{"compound": "Ge(100)-(2×1), with one H on each dimer atom", "system": "N atom (in C4H12NSi; bonded to 2 C and Si) of the adsorbed product of the step Ge-H* + SiH2(NEt2)2 → Ge-SiH2(NEt2)* + HNEt2, coverage 0.78 per nm²", "method": "HSE06 ΔSCF on r²SCAN+rVV10 geometries", "remark": "not checked against measurements; the product may have lower forms", "core-level N 1s binding-energy shift relative to N bonded to 2 C and Si in gaseous SiH2(NEt2)2 [eV]": -0.76}
{"compound": "β-Ga2O3", "system": "substitutional phosphorus impurity at the oxygen site, on O bonded to 3 Ga at 1.91 Å on average, magnetization 1 μB per cell at charge 0 and 0 μB per cell at charge -1", "method": "DFT-HSE06", "remark": "one charge is never the lowest (negative U); the host also self-traps holes; such barriers missed their lab check, and real ones can be far lower", "non-radiative hole-capture barrier by Marcus theory, starting from charge state -1 [eV]": 0.62}
{"compound": "a shorted capacitor of polar (Pca21) ZrO2 (111) between Ru(0001) electrodes", "system": "6 cation planes thick, hcp Ru strained to fit the film, abrupt single-domain model, polarization counted from cubic fluorite, with 1 O added for each outermost cation at its top interface, polarized toward the top interface", "method": "r²SCAN+rVV10", "remark": "not checked against measurements", "normal component of the zero-field polarization for the geometry of the film's central layers, measured from centrosymmetric cubic fluorite [μC/cm²]": 37.2, "D (mid-film) [μC/cm²]": 39.0, "relative change in out-of-plane lattice spacing from bulk to film center at the same in-plane lattice [%]": 0.1, "mean bulk cation–anion polar displacement along the out-of-plane direction [Å]": 0.17}
{"compound": "amorphous gallium zinc oxide with an atomic Ga:Zn ratio of 5:1", "system": "O atom (bonded to 3 Ga; 3.07 Å from the defect) at an O vacancy holding one H (charge -1; as H on metal; the missing O was bonded to 3 Ga; nearest metals Ga at 1.5 Å, Ga at 1.5 Å, Ga at 1.8 Å, Ga at 3.3 Å and Ga at 3.5 Å)", "method": "DFT-r2SCAN", "remark": "not checked against measurements; a learned potential made the glass; metals trap two of the electrons; without the cell's charged background, about 0.2 eV higher per unit of positive charge; with the core hole its sign may differ", "O 1s binding energy shift in the initial-state approximation, relative to the O mean in the pristine film [eV]": 0.26, "initial-state O 1s core-level binding energy shift relative to the same atom in the defect-free structure [eV]": -0.02}
{"compound": "w-AlN", "system": "complex formed by a substitutional sulfur impurity at the nitrogen site and a nitrogen vacancy, charge -1, spin 1/2, about C1 symmetry, nucleus: Al with 2 N at 1.97 to 2.00 Å, 1 S at 2.33 Å and 1 Al at 2.45 Å, 2.81 Å from the atom with the most spin", "method": "DFT-HSE06", "²⁷Al nuclear quadrupole coupling constant (NQCC) [MHz]": -9.17, "asymmetry parameter η": 0.70, "integrated spin magnetization in the atom's Voronoi volume [electrons]": 0.189, "PAW-sphere s spin population of the atom [electrons]": -0.002, "local p-channel spin population (PAW-sphere projection) [electrons]": 0.030, "d-orbital spin population in the atom's PAW sphere [electrons]": 0.022}
{"compound": "the gas-phase abstraction MoH2(EtCp)2 + NH2 → MoH(EtCp)2 + NH3", "method": "ωB97M-V//ωB97X-D3(BJ)", "Eckart transmission coefficient for the highest-energy transition state at 100 °C": 1, "Eckart transmission coefficient for the highest-energy transition state at 200 °C": 1, "Eckart transmission coefficient for the highest-energy transition state at 300 °C": 1, "Eckart transmission coefficient for the highest-energy transition state at 400 °C": 1}
{"compound": "Zr", "space_group": "P63/mmc, no. 194", "system": "cleavage fracture on (0001) planes, fracture between adjacent planes of atoms initially 2.58 Å apart", "method": "PBEsol on rescaled r²SCAN geometries", "remark": "not checked against measurements; may be of another magnetic state", "work of cleavage into two relaxed (1×1) surfaces [J/m^2]": 3.54, "rigid W_sep (both faces together, unrelaxed) [J/m^2]": 3.71, "σ_max of the rigid traction–separation curve (estimated at the r²SCAN peak position) [GPa]": 18.3}
{"compound": "reaction Rh(Me-amd)(CO)2* → Rh(Me-amd)(CO)* + CO* on Rh(111) precovered with 7.6 CO per nm²", "system": "1.57 nm² cell, Me-amd: N,N'-dimethylacetamidinate", "method": "harmonic transition-state theory on optB88-vdW//rev-vdW-DF2", "remark": "the same calculation in rev-vdW-DF2 missed its lab check on clean surfaces' barriers; may be too fast, as any rise to the separated fragments isn't counted", "log10(k_f/s⁻¹) at 200 °C": 13.0, "log10(k_f/s⁻¹) at 300 °C": 13.1, "log10(k_f/s⁻¹) at 400 °C": 13.1}
{"compound": "a-In–Ga–Zn–O with cation ratio In:Ga:Zn = 2:3:1", "system": "Zn atom (bonded to 4 O at 1.90 to 2.15 Å), pristine structure from quench run 8", "method": "r²SCAN with semicore states", "remark": "such values missed their lab check; a learned potential made the glass", "QCC C_Q for Zn-67 [MHz]": 33.1}
{"compound": "HF-induced splitting of the Si–N bond in a water-solvated silicon nitride cluster (SiF3-N(SiH3)2)", "system": "1 extra explicit H2O, 1 M etchant, associative mechanism", "method": "LC-ωPBE-D3(BJ)/SMD//B3LYP-D4", "remark": "this method missed its lab check; ωB97M-V's Si-N barriers are far below those from measured etch rates", "activation free energy at 25 °C (largest rise from the reactants or any earlier minimum) [kJ mol⁻¹]": 63.5, "decadic logarithm of the Eyring–Polanyi rate per bond in s⁻¹ at 25 °C with etchant at 1 mol dm⁻³": 1.7}
{"compound": "Ni in place of Mo at the MoSi2(110) (tetragonal) / TiN(111) (Ti-terminated) coincidence interface", "system": "0.71 nm² of interface per solute atom, surface cell ratio 4:9, relative rotation 0.1°, residual TiN strain 0.9% / 0.6%", "method": "DFT-r2SCAN", "remark": "this method missed its lab check; an idealized interface, with no sites tried inside the TiN; the conductor would break within itself first", "effect of solute on work of separation, per solute atom, Rice-Wang (positive = cohesion-enhancing, negative = embrittling), TiN-side fracture surface carrying the solute [eV]": 1.86, "change in work of separation per unit area, solute on the TiN fracture surface [J/m^2]": 0.42}
{"compound": "•N≡Ga3 dangling bond with an added F, near the interface of SiO2 on polar-face GaN", "system": "1.1 Å inside GaN from interface 2, SiO2/GaN on the (000-1) N face", "method": "DFT-r2SCAN", "remark": "one site in one model; the site was built around H, so may be tight; a lower structure may be missing; the passivant doesn't stay bonded at the defect; the defect moves or rebonds away from this site; not checked against measurements", "dissociation energy for release of a free F atom, defect charge q = -1 in both initial and final states [eV]": 2.12, "E_b vs. free F atom (E_F = E_c of GaN, > 0 if bound) [eV]": 2.76}